compound & space group & case & functional & remark & result \\
\hline
SrPtSbAs & P2$_1$/m, #11 & - & DFT-PBEsol & - & density of states within about 0.4 eV of the Fermi level 0.340 states/eV per atom; energy relative to the Amm2 order 2.988 meV/atom \\
SrCuZnAs$_2$ & F222, #22 & F222 order & vdW-DF2 & - & density of states within about 0.4 eV of the Fermi level 0.369 states/eV per atom \\
Mn3Pt5 & P2/m & -1% biaxial strain in the (001) plane & HISS & - & density of states within about 0.4 eV of the Fermi level 0.328 states/eV per atom; largest spin moment on one atom 4.380 μB \\
Pt$_2$Al & Pnma, #62 & - & DFT-HSE06 & - & density of states within about 0.4 eV of the Fermi level 0.265 states/eV per atom \\
Ti$_7$Ni$_6$ & R$\bar{3}$m, #166 & +1.5% biaxial strain in the (0001) plane & BEEF-vdW & - & density of states within about 0.4 eV of the Fermi level 1.285 states/eV per atom \\
triiron boride (Fe$_3$B) & Pnma, #62 & +0.5% uniaxial strain along [001] & DFT-HSE06 & - & density of states within about 0.4 eV of the Fermi level 0.313 states/eV per atom; spin polarisation near the Fermi level -28.41 %; largest spin moment on one atom 3.048 μB \\
Y$_3$Al & Pm$\bar{3}$m, #221 & - & DFT-HSE06 & - & density of states within about 0.4 eV of the Fermi level 0.899 states/eV per atom \\
Pd$_8$In$_2$SnPbSb$_4$ & Cmmm, #65 & - & DFT-PBEsol & - & density of states within about 0.4 eV of the Fermi level 0.483 states/eV per atom \\
Np$_2$Te$_5$ & P4$_2$/nmc, #137 & +1.5% uniaxial strain along [110] & mBEEF & doubtful: the cells may be in different spin or electronic states, so their differences needn't come from the stated change & density of states within about 0.4 eV of the Fermi level 1.091 states/eV per atom; spin polarisation near the Fermi level 82.07 % \\
Ta10Nb3 & P-1 & - & BEEF-vdW & - & density of states within about 0.4 eV of the Fermi level 1.352 states/eV per atom \\
Ru2Co4PtGeSi4 & I4mm & - & DFT-r2SCAN & - & density of states within about 0.4 eV of the Fermi level 0.415 states/eV per atom; spin polarisation near the Fermi level 3.30 %; largest spin moment on one atom 0.943 μB \\
IrPtCo$_6$Si$_4$ & Pm, #6 & +0.5% biaxial strain in the (001) plane & DFT-r2SCAN & - & density of states within about 0.4 eV of the Fermi level 0.546 states/eV per atom; spin polarisation near the Fermi level -33.98 %; largest spin moment on one atom 1.269 μB \\